First-principles data

Calculations on bct In with Meep, on r²SCAN yield a wire-grid extinction ratio (ER) at λ = 248 nm of 12.8 dB and a transmittance of the wire-grid polariser at a wavelength of 248 nm of 48 %. Calculations on the lanthanum bismuth oxide La$_{2}$Bi$_{2}$O$_{7}$ (Fd$\bar{3}$m) with Meep, on r²SCAN yield a wire-grid extinction ratio (ER) at λ = 248 nm of 9.2 dB and a transmittance of the wire-grid polariser at a wavelength of 248 nm of 70 %. Calculations on Mn$_{2}$FeAl$_{3}$ intermetallic (P4/mmm) with Meep, on r²SCAN yield a wire-grid extinction ratio (ER) at λ = 248 nm of 33.5 dB and a transmittance of the wire-grid polariser at a wavelength of 248 nm of 44 %. Calculations on NiAs$_{2}$O$_{4}$ (P4$_{2}$/mbc) with Meep, on r²SCAN with the gap of HSE06 yield a wire-grid extinction ratio (ER) at λ = 248 nm of 6.7 dB and a transmittance of the wire-grid polariser at a wavelength of 248 nm of 78 %. Calculations on spinel CdMn$_{2}$O$_{4}$ with Meep, on r²SCAN with the gap of HSE06 yield a wire-grid extinction ratio (ER) at λ = 248 nm of 11.2 dB and a transmittance of the wire-grid polariser at a wavelength of 248 nm of 67 %. With Meep, on r²SCAN+rVV10 with the gap of HSE06, we obtain for the potassium lead oxide K$_{2}$PbO$_{3}$ (Cmc2$_{1}$) a wire-grid extinction ratio (ER) at λ = 248 nm of 8.0 dB and a transmittance of the wire-grid polariser at a wavelength of 248 nm of 59 %. With Meep, on PBEsol, we obtain for LaPtAg intermetallic (Cmcm) (gap: HSE06, wavelength: 248, period: 100, width: 30, height: 150) a wire-grid extinction ratio (ER) at λ = 248 nm of 26.1 dB and a transmittance of the wire-grid polariser at a wavelength of 248 nm of 46 %. With Meep, on PBEsol, we obtain for ScZr$_{3}$ intermetallic (Pm$\bar{3}$m) (gap: HSE06, wavelength: 248, period: 100, width: 30, height: 150) a wire-grid extinction ratio (ER) at λ = 248 nm of 20.8 dB and a transmittance of the wire-grid polariser at a wavelength of 248 nm of 52 %. Calculations on the lanthanum iridium oxide La$_{6}$IrO$_{12}$ (R$\bar{3}$) with Meep, on r²SCAN with the gap of HSE06 yield a wire-grid extinction ratio (ER) at λ = 248 nm of 2.5 dB and a transmittance of the wire-grid polariser at a wavelength of 248 nm of 91 %. Calculations on the aluminum zirconium nitride AlZr$_{4}$N$_{3}$ (P6$_{3}$/mmc) with Meep, on r²SCAN yield a wire-grid extinction ratio (ER) at λ = 248 nm of 27.3 dB and a transmittance of the wire-grid polariser at a wavelength of 248 nm of 46 %. Calculations on Li6Pd12U (R-3) with Meep, on r²SCAN yield a wire-grid extinction ratio (ER) at λ = 248 nm of 20.2 dB and a transmittance of the wire-grid polariser at a wavelength of 248 nm of 46 %. With Meep, on r²SCAN+U with the gap of HSE06, we obtain for the magnesium manganese fluoride MgMnF$_{6}$ (R$\bar{3}$) a wire-grid extinction ratio (ER) at λ = 248 nm of 0.0 dB and a transmittance of the wire-grid polariser at a wavelength of 248 nm of 99 %.